| Crystal | Case | Method | Remark | Result |
|---|---|---|---|---|
| diamond cubic elemental silicon | nearest-neighbor N_Si–Fᵢ pair, charge 0, atom: N with 3 Si at 1.82 to 1.84 Å and 1 F at 2.34 Å, part of the defect | r²SCAN ΔSCF | such values missed their lab check; one k-point can split like atoms by about 0.3 eV | N 1s core-level binding energy shift relative to substitutional N on the Si site in charge state -1 0.29 eV; initial-state term of ΔE_B(N 1s) (reference: N on the Si site, defect charge -1) 0.15 eV; final-state component of the N 1s CLS (vs. N_Si with q = -1) 0.14 eV |
| a-SiO₂ (4.1 Si-CH₃/nm²) | N atom (in F2N; bonded to 2 F, and to C of the surface) of reacted NF3 (split into CH3F2N (with CH3 from the slab, with no bond to the surface) and F (on Si)), coverage 0.69 per nm² | PBEsol ΔSCF on r²SCAN+rVV10 geometries | not checked against measurements; one small patch, and a learned potential made the glass; other products may be lower | N 1s binding energy shift relative to N bonded to 3 F in gas-phase NF₃ -4.35 eV |
| (0001) surface of β-Si₃N₄ with NH₂ and NH coverages of 6.0 and 6.0 nm⁻² | N atom (in C4H15HfN4; bonded to 2 C and Hf; one of 2 alike) of the adsorbed product of the step N-Hf(NMe2)3* + N2H4 → N-Hf(NMe2)2(NHNH2)* + HNMe2 (earlier: Hf(NMe2)4 binds at N-H and loses NMe2 as HNMe2), coverage 0.67 per nm² | r²SCAN ΔSCF on r²SCAN+rVV10 geometries | not checked against measurements; the product may have lower forms | shift of the nitrogen 1s binding energy from that of nitrogen bonded to 2 C and one Hf in tetrakis(dimethylamino)hafnium vapour -1.75 eV; initial-state contribution to the N 1s core-level shift relative to N bonded to 2 C and Hf in gas-phase Hf(NMe2)4 -0.94 eV; final-state relaxation part of the N 1s chemical shift relative to N bonded to 2 C and one Hf in an isolated Hf(NMe2)4 molecule -0.81 eV |
| bare Ru(0001) | N atom (bonded to 2 C and Zr, and to Ru of the surface; one of 3 alike) of intact adsorbed Zr(NMe2)4, coverage 0.99 per nm² | PBEsol ΔSCF on r²SCAN+rVV10 geometries | not checked against measurements | N 1s XPS chemical shift vs. N bonded to 2 C and Zr in gas-phase Zr[N(CH3)2]4 (adsorbate-free surface work function added) 0.91 eV |
| amorphous Al2O3 with 7.2 F per nm² | N atom (bonded to 2 C and Si, and to Al of the surface) of intact adsorbed SiMe3(NMe2), coverage 0.90 per nm² | r²SCAN ΔSCF on r²SCAN+rVV10 geometries | not checked against measurements; one small patch, and a learned potential made the glass; the surface is metastable, as it has a lower form; a bond of the surface opens | N 1s CLS (reference: N bonded to 2 C and 1 Si in gaseous TMSDMA) 2.39 eV; N 1s core-level shift in the initial-state approximation, referenced to N bonded to 2 C and Si in gaseous Me3SiNMe2 3.40 eV; N 1s XPS shift, final-state part (ref. N bonded to 2 C and 1 Si in SiMe3(NMe2) gas) -1.01 eV |
| clean RuAl(110) | N atom (bonded to H and 2 C, and to Ru of the surface) of intact adsorbed HNMe2, coverage 1.00 per nm² | r²SCAN ΔSCF on r²SCAN+rVV10 geometries | not checked against measurements | core-level N 1s binding-energy shift (relative to N bonded to H and 2 C in gaseous HNMe2, after adding the adsorbate-free surface's work function) -0.06 eV; initial-state part of the N 1s shift (relative to N bonded to H and 2 C in gaseous HNMe2, after adding the adsorbate-free surface's work function) 2.77 eV; final-state (screening) part of the N 1s shift (relative to N bonded to H and 2 C in gaseous HNMe2, after adding the adsorbate-free surface's work function) -2.83 eV |
| amorphous HfO2 with 6.7 OH per nm² | N atom (in C8H25N4Sn; bonded to 2 C and Sn) of reacted Sn(NMe2)4 (turned into C8H25N4Sn (with H from the slab, on Hf and O)), coverage 0.84 per nm² | PBEsol ΔSCF on r²SCAN+rVV10 geometries | not checked against measurements; one small patch, and a learned potential made the glass; other products may be lower | shift in N 1s binding energy from that of N bonded to 2 C and Sn in tetrakis(dimethylamido)tin(IV) vapour -0.96 eV |
| Si3N4 on GaN(1-100) | N atom (bonded to 1 H at 1.02 Å and 3 Ga at 1.90 to 1.94 Å; 1.0 Å into the GaN from the interface) in a stack | PBEsol ΔSCF on HSE06 geometries | atoms' shifts narrowly missed their lab check; one small model of the interface | N 1s BE shift (reference: mean peak position inside the GaN) 0.48 eV; initial-state contribution to the N 1s core-level shift relative to the mean line inside the GaN -0.07 eV; final-state screening component of the N 1s XPS shift from the mean line in the bulk-like region of the GaN 0.55 eV |
| Ir(111), with a quarter layer of O in fcc hollows (2×2) | N atom (bonded to 2 C and Hf; N-C 1.36 to 1.46 Å, N-Hf 2.18 Å; one of 2 alike) of intact adsorbed HfCp(NMe2)3, coverage 0.98 per nm² | RPBE ΔSCF on r²SCAN+rVV10 geometries | not checked against measurements | shift in nitrogen 1s binding energy from that of nitrogen bonded to 2 C and Hf in cyclopentadienyltris(dimethylamido)hafnium vapour, on adding the work function of the surface without the adsorbate 0.03 eV |